Simulation summary

Crystal; Case; Theory; Remark; E_seg,min (from a bulk Ru interstitial site, negative if bound) [eV]
H atom at the [1-210]-axis symmetric tilt grain boundary on the (10-13) plane of hcp Ru; solute coverage of one atom per 0.67 nm²; RPBE; the same calculation in r2SCAN missed its lab check; -0.22